Ag3Cs3As2 [R-3m], lattice fixed to that of Cs3Ag3P2 | DD-RSH-CAM | computed direct gap Eg,dir 2.381 eV
ordered Cd0.25Zn0.75O [R3m], (11-20) plane strained biaxially by -2.4% | r2SCAN meta-GGA | mean atomic volume 12.5 Å³ per atom